Formula, Symmetry, Case, Theory, Theoretical band gap Eg [eV]
Al2SeS, P3m1, "sheet, 4 layers", PBEsol+D3(BJ), 1.31
PbGeBi₂Te₅, "P1, triclinic", -, HSE06@PBE, 0.56
Co₂Pd, "I4/mmm, tetragonal", "(110) surface, film thickness 7.4 Å", DFT-PBEsol, 0.00
InAl₅, "P2/m, monoclinic", -, DFT-PBE, 0.00